First-principles data

We ran G0W0 with spin-orbit coupling on Sr15CaNb8O24N8 in Cm and found that its calculated energy gap is 1.77 eV. When Cu15VMo8O32 (copper vanadium molybdenum oxide) in P1 is calculated with r²SCAN (remark: the magnetic order is undecided), the site magnetic moment (max.) is 1.36 μB, the J_s is 0.03 T and the ferromagnetic stabilization energy relative to the lowest competing magnetic order is 0.0 meV per magnetic atom. We ran r²SCAN+U on Sr16Sc7ZrW8O48 in P1 and found that its ρ is 6.44 g/cc and its energy above the lowest-energy combination of other phases is 5 meV/atom. When KVOF4 in P21/c is calculated with G0W0 from r²SCAN, the calculated lowest direct energy gap at the G0W0 level including spin–orbit interaction is 7.30 eV and the calculated E_g,dir − E_g (G0W0+SOC) is 0.00 eV. We ran r²SCAN on ScZrMnNi3 intermetallic in R3m and found that its ΔH_f is -0.40 eV per atom. We ran r²SCAN on a (10-14)-oriented surface of Sc2Rh3Ga intermetallic in P-3m1 (remark: on (10−14), C next to Rh and Sc, H to Rh) and found that its DFT-r2SCAN reaction barrier for CH4 dissociation from the adsorbed molecular precursor is 0.70 eV, its r2SCAN E_act for surface dissociation of CH4 (gas-phase initial state) is 0.503 eV and its r2SCAN TS energy for CH4 dissociation relative to the gas-phase molecule and clean surface is 0.50 eV. When Pb8Sn7WTe16 (lead tin tungsten telluride) in Cm is calculated with r²SCAN+rVV10, the ρ is 7.50 g/cc, the energy above the lowest-energy combination of other phases is 108 meV/atom, the cohesion energy is 3.31 eV per atom and the DOS at E_F is 0.16 per eV per atom. When Ho3Ag4Sn4 intermetallic in Immm is calculated with r²SCAN, the ρ is 9.24 g/cc, the energy above the lowest-energy combination of other phases is 17 meV/atom and the DOS at E_F is 0.21 per eV per atom. When a (001)-oriented surface of La4CoSn8 intermetallic in Pmm2 is calculated with r²SCAN, the specific surface energy is 0.89 J/m2. We ran r²SCAN+rVV10 on a neutral cadmium vacancy in Cd2Zn3S5 (cadmium zinc sulfide) in C2 and found that its M_tot(with vacancy) − M_tot(pristine) is 0.00 μB. We ran r²SCAN on a neutral sulfur vacancy in CuInGeS4 in I-4 (S-rich) and found that its energy of formation is 1.83 eV. We ran HSE06 on Ba3P6O6N8 in P-3 and found that its calculated energy gap is 6.02 eV.